{"compound": "ordered Cd₀.₂₅Zn₀.₇₅S₀.₅Se₀.₅", "space_group": "Cm, monoclinic", "system": "neutral Seᵢ, biaxial ε_∥ = +2.4%, (112̄0) plane in the ordered lattice's basis, cell size 32 atoms", "method": "r2SCAN+D4", "calculated widest gap near the Fermi level [eV]": 1.500, "calculated gap between filled and empty levels [eV]": 1.500}
{"compound": "Ti₂Hf₂CN₃", "space_group": "Pmm2, orthorhombic", "system": "neutral V_Hf (site 1 of 2), simulation box of 32 atoms", "method": "DFT-PBE", "density of states within about 0.4 eV of the Fermi level [states/eV per atom]": 0.309}
{"compound": "rock-salt ZrC", "space_group": "Fm3̄m, cubic", "system": "(001) face, slab thickness = 9.3 Å", "method": "DFT-PBEsol", "mean distance to the nearest neighbour [Å]": 2.284, "distance between the film's outermost nuclei [Å]": 6.983, "shortest distance between two atoms [Å]": 2.239}
{"compound": "scheelite-type HfGeO₄", "system": "(101) face, slab thickness = 8.8 Å", "method": "MACE-MPA-0 (machine-learned potential)", "surface energy [J/m2]": 1.43}
{"compound": "InPd₅P", "space_group": "P4/mmm, tetragonal", "system": "neutral Pd_P, simulation box of 28 atoms", "method": "WC", "remark": "doubtful", "density of states within about 0.4 eV of the Fermi level [states/eV per atom]": 0.461}
{"compound": "Si7Ge4Sn3", "space_group": "Cm", "method": "DFT-PBE", "mean distance from Ge to its 4 nearest neighbours [Å]": 2.499}
{"compound": "CsVBr3", "space_group": "P63/mmc", "system": "neutral Cs vacancy, 30-atom cell, from the pure elements", "method": "DFT-PBE", "remark": "not the ground state; doubtful: it includes the strain energy of another functional's geometry", "defect formation energy [eV]": 2.51}
{"compound": "NbAl", "space_group": "Cmmm", "system": "Zn substituting for Al (site 2 of 2), 8.33% Zn", "method": "vdW-DF-C09", "density of states within about 0.4 eV of the Fermi level [states/eV per atom]": 0.539}